Simulation summary

According to r²SCAN, rhombohedral CaNiPd2Ga4 in R-3m has a minimum palladium–gallium bond distance d_min of 2.52 Å, a minimum nickel–gallium bond distance d_min of 2.54 Å and a minimum calcium–gallium bond distance d_min of 3.10 Å.
At the r²SCAN level, orthorhombic Mg5Sn2 in Ibam shows a minimum magnesium–tin bond distance d_min of 2.95 Å.
According to r2SCAN+rVV10, monoclinic NaInPu2Cl8 in P2/m has a minimum plutonium–chlorine bond distance d_min of 2.66 Å, a minimum sodium–chlorine bond distance d_min of 2.75 Å and a minimum indium–chlorine bond distance d_min of 3.04 Å.
At the r2SCAN+rVV10 level, monoclinic BaMgSnTe3 in P21/m shows a minimum magnesium–tellurium bond distance d_min of 2.74 Å, a minimum tin–tellurium bond distance d_min of 2.95 Å and a minimum barium–tellurium bond distance d_min of 3.47 Å.
At the r²SCAN level, cubic Zn3Ga8 in Pm-3m shows a minimum zinc–gallium bond distance d_min of 2.60 Å.
At the r2SCAN+rVV10 level, tetragonal KAmSe4 in P4/nbm shows a Se–Se nearest-neighbor distance of 2.39 Å, a minimum americium–selenium bond distance d_min of 3.03 Å and a minimum potassium–selenium bond distance d_min of 3.39 Å.
According to r²SCAN, tetragonal La2MgSi2 in P4/mbm has a Si–Si nearest-neighbor distance of 2.40 Å, a minimum magnesium–silicon bond distance d_min of 3.04 Å and a minimum lanthanum–silicon bond distance d_min of 3.15 Å.
At the r2SCAN+rVV10 level, monoclinic RbSrMgI5 in C2/c shows a minimum magnesium–iodine bond distance d_min of 2.72 Å, a minimum strontium–iodine bond distance d_min of 3.15 Å and a minimum rubidium–iodine bond distance d_min of 3.56 Å.
At the r²SCAN level, trigonal LiBa3Re2O9 in P-3m1 shows a minimum rhenium–oxygen bond distance d_min of 1.88 Å, a minimum lithium–oxygen bond distance d_min of 2.18 Å and a minimum barium–oxygen bond distance d_min of 2.83 Å.
At the r²SCAN level, orthorhombic CrAlB4 in Immm shows a B–B nearest-neighbor distance of 1.71 Å, a minimum chromium–boron bond distance d_min of 2.32 Å and a minimum aluminum–boron bond distance d_min of 2.33 Å.
At the r2SCAN+rVV10 level, tetragonal Pb4HgSe5 in I4/mmm shows a minimum mercury–selenium bond distance d_min of 2.79 Å and a minimum lead–selenium bond distance d_min of 2.89 Å.
According to r2SCAN+rVV10, Hg3PuSe2Cl6 in C2/m has a minimum mercury–selenium bond distance d_min of 2.54 Å and a minimum plutonium–chlorine bond distance d_min of 2.59 Å.
At the r²SCAN level, Ni6SiB2 in Immm shows a B–B nearest-neighbor distance of 1.83 Å, a minimum nickel–boron bond distance d_min of 2.01 Å and a minimum nickel–silicon bond distance d_min of 2.25 Å.
At the r2SCAN+rVV10 level, monoclinic ordered K0.5Na0.5MgCl3 in C2/c shows a minimum magnesium–chlorine bond distance d_min of 2.29 Å, a minimum sodium–chlorine bond distance d_min of 2.70 Å and a minimum potassium–chlorine bond distance d_min of 3.00 Å.
According to r²SCAN, orthorhombic Cs3Au2F in Cmcm has a minimum cesium–fluorine bond distance d_min of 2.79 Å and a minimum cesium–gold bond distance d_min of 3.70 Å.
According to r2SCAN+rVV10, triclinic C24H36N2O6 in P-1 has a minimum hydrogen–oxygen bond distance d_min of 0.98 Å, a minimum hydrogen–nitrogen bond distance d_min of 1.04 Å, a minimum carbon–hydrogen bond distance d_min of 1.08 Å, a minimum carbon–oxygen bond distance d_min of 1.26 Å and a C–C nearest-neighbor distance of 1.34 Å.